| Crystal | Space group | Theory | Remark | ω$_{max}$(Γ) [1/cm] |
|---|---|---|---|---|
| SrGe2Te3 | P-3m1 | r2SCAN | without LO-TO splitting | 160 |